DFT results

PET-OMAD-S (machine-learned potential) predicts that Ba2SH2 (space group P-3m1) has a lowest zone-centre optic mode frequency (negative when imaginary) of 69.62 cm-1.